CoPaI6 (#162) by r2SCAN+U+rVV10 => volume per atom 38 A^3/atom